| compound | case | functional | remark | result |
|---|---|---|---|---|
| Hf(OtBu)4 adsorbed on β-Si3N4(0001) with 6.0 F and 6.0 NH per nm² | coverage 0.67 per nm², intact | r2SCAN+rVV10 | - | sum of the net atomic Bader charges over the adsorbate 0.06 e; vacuum-level change caused by the adsorbate -0.39 eV |
| Si(CH<sub>3</sub>)<sub>2</sub>(ads) on Co(0001) | - | RPBE//rev-vdW-DF2 | the same calculation in rev-vdW-DF2 missed its lab check | formation energy relative to CH<sub>4</sub>(g), SiH<sub>4</sub>(g) and H<sub>2</sub>(g) 0.42 eV |
| one extra H2O molecule (intact or dissociated into two OH groups) in amorphous In-Ga-Zn-O (In:Ga:Zn = 1:3:6) | at a site beside a void where it rests at charge 0 as two hydroxyls, with O bonded to Zn at 1.93 Å, Zn at 1.93 Å, and O bonded to Ga at 1.86 Å, Zn at 1.92 Å, Fermi level at the conduction band minimum, against water vapour | DFT (r2SCAN) | a learned potential made the glass; not checked against measurements, and a related check on crystals missed; without dispersion; one site in one model; includes a lasting rearrangement of the glass | defect formation energy E^f[X^q] for q = 0 -1.87 eV |
| 4-layer stack of BN in Ab Bc Cb Ba stacking | sites lettered from the bottom, anions in capitals | optB86b-vdW | not checked against measurements | theoretical bandgap 4.14 eV |